{"formula": "Si(111) with one H on each top Si atom", "case": "etch step (*Si)3SiF + HF(g) + NH3(g) → (*Si)2SiF2 + *SiH + NH3(g) (HF breaking the Si-Si back bond, with NH3 as the proton's relay), 1.15 nm^2 surface supercell", "xc": "HSE06-D3(BJ)//r²SCAN+rVV10", "remark": "r2SCAN+rVV10 missed its lab check on barriers; a higher saddle may lie on the way; the saddle covers only a later part of the step", "intrinsic activation energy (relative to the adsorbed reactant) [eV]": 1.70, "transition state energy with respect to the separated reactants [eV]": 0.78}
{"formula": "MoCl4 on tetragonal MoSi2(112) with Si termination", "xc": "detailed balance with unit sticking on RPBE//rev-vdW-DF2", "remark": "the same calculation in rev-vdW-DF2 missed its lab check on binding energies", "common logarithm of the desorption rate coefficient k_des in s⁻¹ at 200 °C": 6.2, "common logarithm of the desorption rate coefficient k_des in s⁻¹ at 300 °C": 8.2, "common logarithm of the desorption rate coefficient k_des in s⁻¹ at 400 °C": 9.5}
{"formula": "monoclinic (P21/c) ZrO2 with In on 6.25% of the cation sites and compensating vacancies on 1.56% of the O sites", "case": "clamped to the polar phase's (111) plane at +2% biaxial strain, in its own lowest orientation, one quasi-random Zr30In2O63 cell", "xc": "r²SCAN+rVV10", "remark": "not checked against measurements", "one third of the trace of the static dielectric tensor at fixed strain": 20.8, "ε_⊥ at constant strain (long axis ≈55°, twofold axis ≈55° to the film normal, normal within the obtuse monoclinic angle)": 21.4, "orientationally averaged ε_∞": 4.98, "smallest principal component of the clamped static dielectric tensor": 18.1, "middle principal static relative permittivity at fixed strain": 21.7, "largest principal static ε_r at constant strain": 22.8}
{"formula": "gas-phase dissociative electron attachment e⁻ + SiMe2(SH) → SiMe(SH)⁻ + CH3", "xc": "r²SCAN-D4//ωB97X-D3(BJ)", "remark": "not checked against measurements", "thermodynamic threshold energy at 0 K [eV]": 1.57}
{"formula": "Si0.5Ge0.5(100)-(2×1), initially with one H on each dimer atom, in which 3.3 H per nm² have been swapped for F", "case": "reaction H(surface) + HF(g) → F(surface) + H2(g), 1.23 nm^2 surface supercell", "xc": "RPBE//r²SCAN+rVV10", "remark": "r2SCAN+rVV10 missed its lab check on metals; one random arrangement of the alloy", "mean ΔE_rxn from zero up to this coverage [eV]": -0.86, "ΔE_r averaged over the coverage interval starting at 1.6 nm⁻² and ending at this coverage [eV]": -0.86}
{"formula": "clean TiN (100) facet", "case": "p-toluidine adsorbed, simulation cell cross-section 1.16 nm²", "xc": "optB88-vdW//r²SCAN+rVV10", "remark": "not checked against measurements", "energy change on adsorption of the intact molecule (negative if bound) [eV]": -1.48}
{"formula": "Ag at the coincidence boundary between Cu (001) and TiN (001)", "case": "one solute atom per 0.83 nm², with TiN strained 1.5% and 1.5% to fit a 13:9 surface-cell match at 33.7° rotation", "xc": "PBEsol", "remark": "the same calculation in r2SCAN missed its lab check; an idealized interface, with no sites tried inside the TiN", "Rice-Wang ΔW_sep per solute, solute retained on the cleaved TiN surface (< 0 embrittling) [eV]": 1.85}
{"formula": "Sc(cyclo[C(CH2)CHCHCHCH]) adsorbed on Al/Sc-terminated Al3Sc(111) precovered with 12.1 N per nm²", "case": "cell cross-section 1.16 nm^2", "xc": "rev-vdW-DF2", "remark": "the surface itself rearranges; the layer rearranges into a lower form than its reference; may include a further rebuilding of the surface", "adsorbate-induced work function change [eV]": 0.13, "highest harmonic vibrational frequency of the adsorbate [cm-1]": 3127}